Computed values

Formula	Symmetry	Method	Remark	net spin moment [μB per atom]
YMoAlC	F-43m	DFT-r2SCAN	-	0.0
NaCaAlIrO6	P4/n	DFT-r2SCAN	-	0.0
Nd3Tb3CrSbTe	P-6	DFT-PBEsol	4f moments left out	0.0
NaSrBiO4	P4122	DFT-HSE06	-	0.0
PaOs3B	P63/mmc	DFT-r2SCAN	-	0.0
CrMn4C2	C2/c	DFT-r2SCAN	-	0.2
ScHf3N5	Cm	DFT-r2SCAN	-	0.0
LaMnHfO5	P4/nmm	r²SCAN+U	-	0.0
W5AuBi	Pm	DFT-r2SCAN	-	0.0
NbV7Te8	P-3m1	r²SCAN+rVV10	-	0.0
BiTiO3	P4_12_12	r²SCAN+U+rVV10	-	0.0
InRhVO6	P21	DFT-r2SCAN	the magnetic order is undecided	0.1
La2AlO4	I4/mmm	DFT-r2SCAN	-	0.0
YCu5S4	Pna21	r²SCAN+rVV10	-	0.0
Ta4WFe	P-3m1	DFT-r2SCAN	-	0.0
ScNi2Al2Si	Cmcm	DFT-r2SCAN	-	0.0
TiTaCr	Cmcm	DFT-r2SCAN	-	0.0
Mg5SeS4	I4/mmm	DFT-r2SCAN	-	0.0
MgZn3S4	P-43m	DFT-r2SCAN	-	0.0
Ti3MoC4	R-3m	DFT-r2SCAN	-	0.0
InGaSe2	Pm	r²SCAN+rVV10	-	0.0
YbSiBr6	P-31m	r²SCAN+rVV10	the magnetic order is undecided	0.0
Sr2ZrSe4	P2/c	DFT-r2SCAN	-	0.0
Sc2HfN	C2/m	DFT-r2SCAN	the magnetic order is undecided	0.1